DFT results

With r2SCAN, we obtain for Fe₂Co₂Al in R3̄m, #166 a bulk elastic modulus of 175 GPa.